Simulation summary

GGA-PBEsol run on Ni2Pt2RuSi5 (P4mm) finished: D_calc = 9.906 g/cc, mean nearest-neighbor separation = 2.505 Å, lattice parameter a = 3.000 Å, unit-cell parameter c = 13.96 Å, average distance from the Si site to its 14 nearest neighbors = 2.708 Å
SevenNet-l3i5 (machine-learned potential) run on AlSc3Mg2O8 (R-3m) (remark: without LO-TO splitting) finished: highest-frequency Γ mode without LO–TO splitting = 625 1/cm
TM run on GaBa3O (Pm-3m) finished: E_form = -1.21 eV/atom
HSE run on MnCd3S3Se (Amm2), +2% equibiaxial strain in (001), other strain components zero finished: maximum spin magnetic moment on a single atom = 4.503 μ_B